Calculated properties

Q: What does hybrid DFT (HSE06) give for the (110) face of Ir₅Pt [P4/mmm, no. 123] (5.8 Å slab)?
A: The density of states within about 0.2 eV of the Fermi level is 1.005 states/eV per atom.

Q: What does DFT (PBEsol) give for the (001) face of Fe₈Sn [I4/mmm, no. 139] (5.3 Å slab)?
A: The magnetic moment is 2.25 μB per atom.

Q: What does DFT (PBEsol) give for a neutral Ti-site vacancy (V_Ti) in a sheet of Ti₂ZrMoSe₈ (24-atom cell, chemical potentials of the pure elements)?
A: The formation energy is 5.02 eV.

Task: estimate the SevenNet-0 (machine-learned potential) result for PtPd₈Zn₂ [C2/m, no. 12].
Answer: lowest optical phonon at the zone centre (negative if imaginary) 51.23 cm⁻¹

Task: estimate the DFT (r2SCAN) result for a Li dopant on a Ru site (Li_Ru) in B20 RuGe [P2₁3, no. 198] (12.5% Li doping).
Answer: lattice constant a 4.837 Å, mean distance from the doped site to its 13 nearest neighbours 2.747 Å and change in volume per atom -1.238 %

Task: estimate the PET-OMat-S (machine-learned potential) result for the (001) face of BaPdIn [P2₁3, no. 198] (10.7 Å slab).
Answer: surface energy 0.52 J/m²

Task: estimate the hybrid DFT (HSE06) result for a neutral Te vacancy (next to 3 Mo) in SnMoTe4 [P-6m2] (24-atom cell, from the pure elements) (remark: doubtful: it includes the strain energy of another functional's geometry).
Answer: formation energy 3.43 eV

Q: What does DFT (LDA) give for a (10-10) film of Y₃NiIn₅ (around 13 Å in thickness, indices relative to the ordered structure's axes, outermost In exchanged for Cd)?
A: The density of states within about 0.2 eV of the Fermi level is 0.646 states/eV per atom.

Task: estimate the DFT (r2SCAN) result for W2Rh3Zn [P4/mmm].
Answer: lattice constant a 2.784 Å, lattice constant c 11.00 Å, density 14.45 g/cm³, mean distance to the nearest neighbour 2.670 Å and shortest distance between two atoms 2.633 Å

Q: What does HISS+SOC give for the (010) face of InAlPSb [Cc, no. 9] (8.5 Å slab)?
A: The ionization energy is 5.62 eV.

Task: estimate the DFT (r2SCAN) result for TiV3C2P2 [P3m1].
Answer: volume 11.4 Å³ per atom

Task: estimate the DFT (r2SCAN) result for SrCoTeO₅ [C2/c, no. 15].
Answer: largest spin moment on one atom 2.514 μB

Task: estimate the PET-OMAD-S (machine-learned potential) result for a neutral Zn antisite on the Mg site (Zn_Mg) in MgCd₂ZnSe₄ [Pm, no. 6] (32-atom cell, chemical potentials of the pure elements).
Answer: formation energy 1.18 eV

Task: estimate the DFT (PBEsol) result for ScNbB₃ [Cmcm, no. 63].
Answer: volume 10.3 Å³ per atom

Task: estimate the mBJ result for a Ge dopant on an As site (Ge_As) in MgSnPAs [I2₁2₁2₁, no. 24] (1 in every 8 substituted).
Answer: calculated gap between filled and empty levels 0.614 eV

Task: estimate the N12 result for In substituting for Ga (site 2 of 5) in Ga5AlAs4Sb2 [Pmm2] (1 in 10).
Answer: calculated gap between filled and empty levels 0.127 eV

Task: estimate the DFT (r2SCAN) result for a Sn dopant on an In site (Sn_In) (3-fold site) in IrIn₃ [Cmcm, no. 63] (1 in every 18 substituted).
Answer: substitution energy 0.27 eV

Task: estimate the DFT (PBEsol) result for B₂CS [I-42d, no. 122].
Answer: lowest optical phonon at the zone centre (negative if imaginary) 387.5 cm⁻¹

Task: estimate the TASK result for the (100) face of MgAg₂SiTe₄ [I-42m, no. 121] (9.4 Å slab) (remark: doubtful: the cells may differ in a second way, such as a distortion that only some of them made, so their differences needn't come from the stated change).
Answer: ionization energy 5.30 eV

Q: What does DFT (PBEsol) give for the (10-10) face of La₃AuAl₃Si₂ [P-62m, no. 189] (12.5 Å slab)?
A: The calculated band gap is 0.00 eV.

Q: What does DFT (r2SCAN) give for a neutral C interstitial (Cᵢ) in Hf₂CN [R3m, no. 160] (cell size N_atoms = 28)?
A: The density of states within about 0.4 eV of the Fermi level is 0.270 states/eV per atom.

Task: estimate the DFT (PBEsol) result for the (111) face of Ir₃Rh [Pm-3m, no. 221] (4.4 Å slab).
Answer: work function 5.45 eV

Q: What does DFT (PBEsol) give for a neutral Au-on-Zn antisite (site 3 of 4) in Mg3AuZn8 [Cm] (36-atom cell)?
A: The density of states within about 0.4 eV of the Fermi level is 0.238 states/eV per atom.

Task: estimate the BLYP result for ScSe₂ [C2/m, no. 12].
Answer: calculated smallest direct gap 0.779 eV

Task: estimate the hybrid DFT (HSE06) result for La3Pt3Ni [Imm2].
Answer: density of states within about 0.2 eV of the Fermi level 0.580 states/eV per atom

Task: estimate the PET-OMAD-S (machine-learned potential) result for a Hf dopant on a Nb site (Hf_Nb) in NbVSb₄ [Cm, no. 8] (1 in every 6 substituted).
Answer: substitution energy -0.31 eV

Q: What does HSE06@PBE give for a (001) film of KHgSe (around 7 Å in thickness, indices relative to the ordered structure's axes, outermost K exchanged for Tl)?
A: The electron affinity is 3.53 eV.

Q: What does SevenNet-0 (machine-learned potential) give for InSeO₃F [P-1, no. 2]?
A: The volume is 15.6 Å³ per atom.

Q: What does DFT (PBEsol) give for Nb substituting for Mo in MoCu [P4/mmm] (1 in 16)?
A: The density of states within about 0.4 eV of the Fermi level is 0.682 states/eV per atom.

Q: What does DFT (r2SCAN) give for the (10-10) face of Ag₂Cr₂TiSe₆ [P-31m, no. 162] (5.4 Å slab)?
A: The density of states within about 0.2 eV of the Fermi level is 0.231 states/eV per atom, the spin polarisation near the Fermi level is 80.51 % and the largest spin moment on one atom is 2.030 μB.

Task: estimate the DFT (PBEsol) result for AgIn₄ [I4/m, no. 87].
Answer: formation energy 0.04 eV per atom

Q: What does SevenNet-l3i5+D3(BJ) (machine-learned potential) give for a neutral As antisite on the In site (As_In) (site 1 of 3) in In₃Al₃P₅As [P1, no. 1] (24-atom cell, chemical potentials of the pure elements)?
A: The formation energy is 1.30 eV.